DFT results

At the r²SCAN+D3(BJ) level, SrHg3Ga [I4mm] shows a density of states within about 0.2 eV of the Fermi level of 0.401 states/eV per atom.
According to r2SCAN, Ga2B3As3Sb2 [Imm2] (at 16 GPa) has a density of states within about 0.2 eV of the Fermi level of 0.140 states/eV per atom.
According to LDA, In2Al2N3Sb [Pm] (-1.5% biaxial strain in the (100) plane) has a density of states within about 0.2 eV of the Fermi level of 0.170 states/eV per atom.
According to HSE06, Hg4Cu [I4/mmm, #139] has a density of states within about 0.2 eV of the Fermi level of 0.322 states/eV per atom.
According to PBEsol, AgIn2Ga [Cm, #8] (remark: doubtful) has a density of states within about 0.2 eV of the Fermi level of 0.308 states/eV per atom and a mean Fermi velocity of 10.65 10⁵ m/s.
At the r2SCAN level, WRu5 [P-62m, #189] shows a density of states within about 0.2 eV of the Fermi level of 0.743 states/eV per atom.
According to r2SCAN, HfPdAgAl [F-43m, #216] (P = 20 GPa) has a density of states within about 0.2 eV of the Fermi level of 0.333 states/eV per atom and a mean Fermi velocity of 5.615 10⁵ m/s.
According to optB88-vdW, LuMn2O6 [P-31m, #162] has a density of states within about 0.2 eV of the Fermi level of 0.502 states/eV per atom, a spin polarisation near the Fermi level of 100 % and a largest spin moment on one atom of 2.393 μB.
According to r2SCAN, MoRh2Al [P4/mmm, #123] has a density of states within about 0.2 eV of the Fermi level of 0.341 states/eV per atom, a mean Fermi velocity of 5.712 10⁵ m/s, a shear modulus (Hill average) of 143.2 GPa, a Young's modulus (Hill average) of 361.2 GPa, an elastic constant C11 of 477.2 GPa and an elastic constant C12 of 101.7 GPa.
At the LDA level, HfRu2B2 [I4/mmm] shows a density of states within about 0.2 eV of the Fermi level of 0.587 states/eV per atom.
At the r2SCAN level, Au2Zn [I4/mmm, #139] shows a density of states within about 0.2 eV of the Fermi level of 0.246 states/eV per atom and a mean Fermi velocity of 12.34 10⁵ m/s.
According to HSE03, RuIrNiAl3 [P4mm] has a density of states within about 0.2 eV of the Fermi level of 0.203 states/eV per atom.
At the LAK level, ScPdCuGe2 [I-4m2] shows a density of states within about 0.2 eV of the Fermi level of 0.331 states/eV per atom.
According to PBEsol, Y3ScC2Te2 [P3m1, #156] (in the Y3ScC2Se2 lattice) has a density of states within about 0.2 eV of the Fermi level of 0.178 states/eV per atom.
According to optB86b-vdW, In3Sc2Au2Zn [P-4m2] has a density of states within about 0.2 eV of the Fermi level of 0.435 states/eV per atom.
At the r2SCAN level, MoCu3 [Pmmm] (remark: doubtful) shows a density of states within about 0.2 eV of the Fermi level of 0.572 states/eV per atom.